Computed values

Sr3Zr2SnO9 (space group P4/mmm), at 4 GPa | DFT-PBE | volume: 14.0 Å³/atom
monoclinic Ge1 O5 Sr1 V1 (space group #15) | DFT-r2SCAN | net magnetic moment: 0.12 μB/atom
monoclinic Ni3 Pd3 Rb4 S8 (space group #5), biaxial ε_∥ = -1%, (001) plane | r2SCAN+rVV10 (remark: doubtful) | hole mass (harmonic mean over directions): 2.578 m_e
matlockite (PbFCl), biaxial ε_∥ = -3%, (001) plane | RPBE | hole mass (harmonic mean over directions): 0.935 m_e
monoclinic Cd2 Mg1 S4 Zn1 (space group #6), biaxial ε_∥ = -1.2%, (001) plane | DFT-PBEsol | mean electron effective mass: 0.17 m_e
beta-Si3N4, ε_[0001] = +0.8%, uniaxial | HSE06@PBE | calculated smallest direct gap: 5.845 eV; vs observed: unstrained Si3N4 (c (cubic), Fd-3m): band gap = 4.8 eV
cubic Al1 F6 K2 Na1 (space group #225), biaxial ε_∥ = +1%, (110) plane | DFT-PBEsol | energy relative to the unstrained cell: 0.405 meV/atom | mean in-plane stress, positive in tension: 0.931 GPa
cubic SrF2 (space group #225) | DFT-PBE (remark: without LO-TO splitting) | highest zone-center phonon frequency: 272 cm-1; vs observed: highest zone-centre phonon = 383 cm⁻¹ (fluorite, 300 K)
MnPdPtNi (space group Pmmm), at 16 GPa | LAK | net magnetic moment: 1.32 μB/atom
orthorhombic Ag2 Eu1 Ga1 (space group #62) | PBE+U | volume: 22.9 Å³/atom
hexagonal Se1 V1 (space group #194) | MS2 (remark: not the ground state) | density of states within about 0.2 eV of the Fermi level: 0.311 states/eV per atom | mean Fermi velocity: 4.250 10⁵ m/s | spin polarisation near the Fermi level: -6.49 % | largest spin moment on one atom: 2.418 μB
trigonal Re7 Ta3 (space group #156), pressure: 2 GPa | DFT (LDA) | calculated band gap: 0.00 eV